Calculated properties

YZn8Ti7F48 [R-3] / DFT (r2SCAN) / shear modulus: 27 GPa / Young's modulus E: 56 GPa
SrCa2CdO4 [Cmmm] / r²SCAN+rVV10 / shear modulus: 63 GPa / Young's modulus E: 162 GPa
Os3Te8 [R-3] / r²SCAN+rVV10 / shear modulus: 58 GPa / Young's modulus E: 141 GPa
Li2Tl2SnTe4 [Ibam] / r²SCAN+rVV10 / shear modulus: 8 GPa / Young's modulus E: 22 GPa
Sc4Sb3S [R-3m] / r²SCAN+rVV10 / shear modulus: 47 GPa / Young's modulus E: 118 GPa
Sr2YTaO6 [P21/c] / DFT (r2SCAN) / shear modulus: 80 GPa / Young's modulus E: 203 GPa
SmBiTe3 [R3m] / r²SCAN+rVV10 / shear modulus: 19 GPa / Young's modulus E: 47 GPa
CuRhSnS4 [P4122] / r²SCAN+rVV10 / shear modulus: 48 GPa / Young's modulus E: 124 GPa
Pd13S2 [P-1] / r²SCAN+rVV10 / shear modulus: 24 GPa / Young's modulus E: 68 GPa
ScZr4N5 [C2/m] / DFT (r2SCAN) / shear modulus: 163 GPa / Young's modulus E: 403 GPa
ZnRuO4 [P2/c] / DFT (r2SCAN) / shear modulus: 62 GPa / Young's modulus E: 164 GPa
Ca3C3Cl2 [Cmcm] / DFT (r2SCAN) / shear modulus: 27 GPa / Young's modulus E: 71 GPa